With GGA-PBEsol, we obtain for the (1 0 0) facet of YZnNiGe2 (yttrium zinc nickel germanide) in I-4m2 (4.0 Å slab) an E_surf of 1.38 J m⁻².
Calculations on the (0 1 0) facet of Sc-Pt-Sn compound Sc2PtSn in P21/m (4.4 Å slab) with PET-MAD-S 1.6 (machine-learned potential) yield an E_surf of 1.28 J m⁻².
With HSE, we obtain for the (0 1 0) facet of YWN3 (yttrium tungsten nitride) in C2/m (5.3 Å slab) an E_surf of 1.53 J m⁻².
With r²SCAN, we obtain for C1 Hf1 N1 Zr1(1 0 0) surface in I-4m2 (4.6 Å slab) an E_surf of 1.80 J m⁻².
Calculations on the (100) surface of Sc2PdCu2 in P4/mbm (13.7 Å film) with r2SCAN+rVV10 yield an E_surf of 1.62 J m⁻².
With GGA-PBEsol, we obtain for the (1 0 0) facet of Sc2InN3 (scandium indium nitride) in P4/nmm (6.4 Å slab) an E_surf of 2.30 J m⁻².
With N12, we obtain for the (100) surface of Rh3NiB2 in C2/m (5.5 Å film) (remark: doubtful: it includes the strain energy of another functional's geometry) an E_surf of 2.44 J m⁻².
Calculations on the (1 0 0) facet of In-Sn-Bi compound In10Sn4Bi in I4/m (11.2 Å slab) with r²SCAN yield an E_surf of 0.35 J m⁻².
Calculations on the (1 0 0) facet of Rh-Pt compound Rh3Pt in I4/mmm (5.7 Å slab) with r²SCAN yield an E_surf of 2.46 J m⁻².
Calculations on the (1 1 0) facet of Cs2Pt3Te4 (cesium platinum telluride) in Fmmm (6.0 Å slab) with PET-OMAD-S+D3(BJ) (machine-learned potential) yield an E_surf of 0.87 J m⁻².
With SG4, we obtain for Pb7 S5 Se2(1 1 0) surface in P-1 (8.2 Å slab) (remark: doubtful: it includes the strain energy of another functional's geometry) an E_surf of 0.41 J m⁻².
Calculations on barite-type barium chromate(1 0 0) surface (9.0 Å slab) with r2SCAN+rVV10+SOC (remark: doubtful: it includes the strain energy of another functional's geometry) yield an E_surf of 0.66 J m⁻².
With EAM (force field), we obtain for the (0 1 0) facet of Pd-Au-Cu compound Pd3Au4Cu in C2/m (6.0 Å slab) an E_surf of 1.31 J m⁻².
With HSE, we obtain for the (11-20) surface of Ba2AgCu in R3m (9.2 Å film) (remark: doubtful: it includes the strain energy of another functional's geometry) an E_surf of 0.45 J m⁻².
Calculations on lead sesquioxide(0 0 1) surface in Pnma (8.8 Å slab) with r2SCAN+rVV10 yield an E_surf of 0.90 J m⁻².
Calculations on the (110) surface of ScAu in Pm-3m (4.7 Å film) with HSE (remark: doubtful: it includes the strain energy of another functional's geometry) yield an E_surf of 1.21 J m⁻².
With r2SCAN+rVV10, we obtain for iron monoaluminide(0 0 1) surface in Imma (16.3 Å slab) an E_surf of 1.91 J m⁻².
With DFT-LDA, we obtain for Al2 As3 B1(0 1 0) surface in Imm2 (11.4 Å slab) an E_surf of 1.14 J m⁻².
Calculations on the (1 1 0) facet of Ag-Cu-Au-Sn compound AgCuAu2Sn2 in Cmme (10.6 Å slab) with HSE (remark: doubtful: it includes the strain energy of another functional's geometry) yield an E_surf of 0.64 J m⁻².
With r2SCAN+D3(BJ), we obtain for the (11-20) surface of MgYAu2Zn2 in P-3m1 (6.7 Å film) an E_surf of 1.52 J m⁻².
With rigid-ion Morse (force field), we obtain for the (0 1 0) facet of MgZn3O4 (magnesium zinc oxide) in P21/m (4.5 Å slab) an E_surf of 2.00 J m⁻².
Calculations on the (010) surface of PbSn5Te6 in C2/m (20.1 Å film) with PET-OMat-S (machine-learned potential) yield an E_surf of 0.26 J m⁻².
Calculations on the (1 1 0) facet of Zr-Ag-In compound ZrAg2In in Fm-3m (4.7 Å slab) with HISS (remark: doubtful: it includes the strain energy of another functional's geometry) yield an E_surf of 1.12 J m⁻².
With HISS, we obtain for the (0001) facet of Co-Ga-Al compound Co3Ga2Al2 in R-3m (6.4 Å slab) (remark: doubtful: it includes the strain energy of another functional's geometry) an E_surf of 1.64 J m⁻².
With HSEsol, we obtain for the (1 0 0) facet of HfNi2B2 (hafnium nickel boride) in I4/mmm (5.1 Å slab) (remark: doubtful: it includes the strain energy of another functional's geometry) an E_surf of 3.43 J m⁻².
Calculations on the (0 0 1) facet of Ba-Pd-Ga compound BaPdGa in P213 (10.2 Å slab) with DFT-LDA (remark: doubtful: it includes the strain energy of another functional's geometry) yield an E_surf of 0.93 J m⁻².
With HSE, we obtain for the (11-20) facet of BaTlAs (barium thallium arsenide) in P3m1 (11.5 Å slab) (remark: doubtful: it includes the strain energy of another functional's geometry) an E_surf of 0.42 J m⁻².
With WC, we obtain for the (100) surface of ScAu3 in Pmmn (9.6 Å film) an E_surf of 1.48 J m⁻².
Calculations on the (11-20) facet of Zr-Pd-Ni-Al compound Zr2Pd3NiAl2 in P3m1 (4.2 Å slab) with GGA-PBEsol yield an E_surf of 1.89 J m⁻².
Calculations on the (100) surface of Sr2HfS4 in Pbam (18.2 Å film) with PET-MAD-S 1.6 (machine-learned potential) yield an E_surf of 0.97 J m⁻².
Calculations on the (10-10) facet of Lu-Cu-Al compound LuCuAl in P-62m (6.0 Å slab) with r²SCAN yield an E_surf of 1.75 J m⁻².
Calculations on orthorhombic platinum silicide(1 1 0) surface in Pnma (9.1 Å slab) with GGA-PBEsol yield an E_surf of 1.68 J m⁻².